{"formula": "amorphous In2O3", "case": "In atom (bonded to 4 O; 3.37 Å from the defect) at an O vacancy holding one H (charge +1; as H on metal; the missing O was bonded to 4 In; nearest metals In at 2.1 Å, In at 2.1 Å, In at 2.4 Å, In at 2.5 Å and In at 3.5 Å)", "xc": "r2SCAN", "remark": "not checked against measurements; a learned potential made the glass; without the cell's charged background, about 0.2 eV higher per unit of positive charge; with the core hole its sign may differ", "initial-state contribution to the In 1s binding energy shift from the average over In atoms in the defect-free film [eV]": 0.39, "ΔE_B(In 1s, initial state) with respect to the same site in the defect-free cell [eV]": 0.05}
{"formula": "amorphous In-Ga-Zn-O (In:Ga:Zn = 5:1:3)", "case": "In atom (bonded to 6 O; 3.25 Å from the defect) at an O vacancy (charge +2; the missing O was bonded to 2 In and 2 Zn; nearest metals In at 2.1 Å, Zn at 2.4 Å, In at 2.6 Å, Zn at 2.8 Å and Zn at 2.8 Å)", "xc": "r2SCAN", "remark": "not checked against measurements; a learned potential made the glass; includes a lasting rearrangement of the glass; without the cell's charged background, about 0.2 eV higher per unit of positive charge; with the core hole its sign may differ", "initial-state contribution to the In 1s binding energy shift from the average over In atoms in the defect-free film [eV]": -0.01, "ΔE_B(In 1s, initial state) with respect to the same site in the defect-free cell [eV]": -0.17}
{"formula": "amorphous In-Ga-Zn oxide (In:Ga:Zn = 2:3:1)", "case": "In atom (with a share of the trapped electrons; neighbours O at 2.18, 2.25, 2.25, 2.37 and 2.42 Å; nearest metal Ga at 2.65 Å; 5.7 Å from the defect) at interstitial H (charge -1; as a hydroxyl; nearest metals Ga at 2.3 Å, Ga at 2.4 Å, In at 2.7 Å, In at 2.8 Å and In at 3.0 Å)", "xc": "r2SCAN", "remark": "not checked against measurements; a learned potential made the glass; metals trap two of the electrons, and in HSE06 such forms are almost never as stable as charge +1; includes a lasting rearrangement of the glass; without the cell's charged background, about 0.2 eV higher per unit of positive charge; with the core hole its sign may differ", "initial-state contribution to the In 1s binding energy shift from the average over In atoms in the defect-free film [eV]": 0.38, "ΔE_B(In 1s, initial state) with respect to the same site in the defect-free cell [eV]": 0.34}
{"formula": "amorphous In-Ga oxide (In:Ga = 2:1)", "case": "In atom (bonded to 6 O; 2.55 Å from the defect) at interstitial H (charge +1; as a hydroxyl; nearest metals In at 2.5 Å, In at 2.6 Å, In at 2.8 Å, Ga at 2.8 Å and In at 3.1 Å)", "xc": "r2SCAN", "remark": "not checked against measurements; a learned potential made the glass; without the cell's charged background, about 0.2 eV higher per unit of positive charge; with the core hole its sign may differ", "initial-state contribution to the In 1s binding energy shift from the average over In atoms in the defect-free film [eV]": -0.10, "ΔE_B(In 1s, initial state) with respect to the same site in the defect-free cell [eV]": 0.12}
{"formula": "a-InZnO (In:Zn = 5:1)", "case": "In atom (bonded to 6 O; 3.89 Å from the defect) at an O vacancy holding one H (charge +1; as H on metal; the missing O was bonded to 3 In; nearest metals In at 1.9 Å, In at 2.0 Å, In at 2.1 Å, In at 3.6 Å and In at 3.7 Å)", "xc": "r2SCAN", "remark": "not checked against measurements; a learned potential made the glass; without the cell's charged background, about 0.2 eV higher per unit of positive charge; with the core hole its sign may differ", "initial-state contribution to the In 1s binding energy shift from the average over In atoms in the defect-free film [eV]": -0.15, "ΔE_B(In 1s, initial state) with respect to the same site in the defect-free cell [eV]": -0.05}